{"compound": "monoclinic sodium sulfhydrate", "space_group": "P21/m", "system": "neutral v_{H} defect, supercell of 36 atoms", "method": "WC", "total spin moment per cell [μB]": 1, "highest spin moment of any atom [μB]": 0.691}
{"compound": "indium orthovanadate-V", "system": "neutral vanadium-on-In antisite defect, supercell of 24 atoms", "method": "PBEsol+U", "total spin moment per cell [μB]": 2, "highest spin moment of any atom [μB]": 1.061}
{"compound": "monoclinic Sr3P4", "space_group": "Cc", "system": "Si_{P} defect (8-fold site), sublattice concentration 1/16", "method": "r2SCAN+D3(BJ)", "total spin moment per cell [μB]": 1, "highest spin moment of any atom [μB]": 0.121}
{"compound": "CaPbMo2O8", "space_group": "I-4", "system": "neutral H interstitial, 24-atom cell", "method": "DFT-PBE", "total spin moment per cell [μB]": 1, "highest spin moment of any atom [μB]": 0.872}
{"compound": "orthorhombic MgCdGa2Al2O8", "space_group": "Imm2", "system": "neutral Mg_{Al} defect, supercell of 28 atoms", "method": "WC", "total spin moment per cell [μB]": 1, "highest spin moment of any atom [μB]": 0.133}
{"compound": "cubic ordered Mg0.75Zn0.25Te", "space_group": "P-43m", "system": "Cl_{Te} defect, sublattice concentration 1/16", "method": "PBE0", "remark": "doubtful", "total spin moment per cell [μB]": 1}
{"compound": "CdZn7S8", "space_group": "P3m1", "system": "P substituting for S (site 3 of 8), 12.5% P", "method": "DFT-PBE", "remark": "doubtful", "total spin moment per cell [μB]": 0.130, "highest spin moment of any atom [μB]": 0.048}
{"compound": "wurtzite GaP", "space_group": "P63mc", "system": "neutral P vacancy, 36-atom cell", "method": "DFT (LDA)", "remark": "doubtful", "total spin moment per cell [μB]": 0.001, "highest spin moment of any atom [μB]": 0.000}
{"compound": "ZrSiC2", "space_group": "P3m1", "system": "Nb substituting for Zr (site 1 of 3), 16.7% Nb", "method": "DFT-PBEsol", "remark": "doubtful: the moment doesn't fit the electron count, so bands are partly filled on this k-mesh", "total spin moment per cell [μB]": 0.594, "highest spin moment of any atom [μB]": 0.194}
{"compound": "rhombohedral MnHfO3", "space_group": "R3c", "system": "In_{Mn} defect, sublattice concentration 1/8", "method": "r2SCAN+rVV10", "total spin moment per cell [μB]": 4, "highest spin moment of any atom [μB]": 4.008}
{"compound": "Al5PAs2Sb2", "space_group": "P1", "system": "S substituting for As (site 1 of 2), 1 in 6", "method": "DFT-PBE", "remark": "doubtful", "total spin moment per cell [μB]": 0.143, "highest spin moment of any atom [μB]": 0.002}
{"compound": "monoclinic ordered CdS0.6Se0.4", "space_group": "Cm", "system": "P_{Se} defect (site 1 of 2), sublattice concentration 1/6", "method": "DFT-PBEsol", "remark": "doubtful: the moment doesn't fit the electron count, so bands are partly filled on this k-mesh", "total spin moment per cell [μB]": 0.556, "highest spin moment of any atom [μB]": 0.080}
{"compound": "rhombohedral Zn2PBr", "space_group": "R3m", "system": "neutral v_{Zn} defect (3-fold site), supercell of 28 atoms", "method": "DFT-PBEsol", "remark": "doubtful", "total spin moment per cell [μB]": 0.207, "highest spin moment of any atom [μB]": 0.022}
{"compound": "orthorhombic ordered Sc0.8In0.2N", "space_group": "Immm", "system": "neutral N_{i} defect, supercell of 30 atoms", "method": "DFT-PBEsol", "total spin moment per cell [μB]": 1, "highest spin moment of any atom [μB]": 0.264}
{"compound": "trigonal ordered MoSe0.5Te1.5", "space_group": "P3m1", "system": "Sb_{Te} defect (site 6 of 6), sublattice concentration 1/18", "method": "rVV10", "remark": "doubtful: the moment doesn't fit the electron count, so bands are partly filled on this k-mesh", "total spin moment per cell [μB]": 0.550, "highest spin moment of any atom [μB]": 0.072}
{"compound": "trigonal Ga4TeSSe2", "space_group": "P3m1", "system": "Sb_{S} defect, sublattice concentration 1/4", "method": "DFT (LDA)", "remark": "doubtful", "total spin moment per cell [μB]": 0.002, "highest spin moment of any atom [μB]": 0.000}
{"compound": "MgAl2O4 spinel", "space_group": "Fd-3m", "system": "neutral Al vacancy, 28-atom cell", "method": "DFT (r2SCAN)", "total spin moment per cell [μB]": 3, "highest spin moment of any atom [μB]": 0.411}
{"compound": "trigonal MgZn2O3", "space_group": "P3m1", "system": "neutral v_{Zn} defect (site 4 of 4), supercell of 36 atoms", "method": "vdW-DF-cx", "remark": "doubtful: the moment doesn't fit the electron count, so bands are partly filled on this k-mesh", "total spin moment per cell [μB]": 1.834, "highest spin moment of any atom [μB]": 0.364}
{"compound": "HfSi5N8", "space_group": "I-4", "system": "neutral N vacancy (next to 3 Si), 28-atom cell", "method": "DFT-PBE", "total spin moment per cell [μB]": 1, "highest spin moment of any atom [μB]": 0.075}
{"compound": "rhombohedral TeSO6", "space_group": "R-3", "system": "Nb_{Te} defect, sublattice concentration 1/4", "method": "rev-vdW-DF2", "total spin moment per cell [μB]": 0.992, "highest spin moment of any atom [μB]": 0.056}
{"compound": "orthorhombic dibarium stannate", "space_group": "Pbam", "system": "Ga_{Sn} defect, sublattice concentration 1/4", "method": "optB88-vdW", "total spin moment per cell [μB]": 1, "highest spin moment of any atom [μB]": 0.341}
{"compound": "trigonal ordered MgS0.25Te0.75", "space_group": "P3m1", "system": "neutral v_{Mg} defect (site 2 of 4), supercell of 32 atoms", "method": "DFT (r2SCAN)", "remark": "doubtful: the moment doesn't fit the electron count, so bands are partly filled on this k-mesh", "total spin moment per cell [μB]": 1.633, "highest spin moment of any atom [μB]": 0.221}
{"compound": "monoclinic ScCu3In2O6", "space_group": "C2/m", "system": "neutral H_{i} defect, supercell of 36 atoms", "method": "DFT-PBEsol", "remark": "doubtful: the moment doesn't fit the electron count, so bands are partly filled on this k-mesh", "total spin moment per cell [μB]": 0.889, "highest spin moment of any atom [μB]": 0.161}
{"compound": "RbMnSb", "space_group": "P4/nmm", "system": "neutral Sb vacancy, under -1.5% of biaxial strain in the (001) plane (on the ordered crystal's own axes), 24-atom cell", "method": "DFT-PBEsol", "remark": "doubtful", "total spin moment per cell [μB]": 0.333, "highest spin moment of any atom [μB]": 3.852}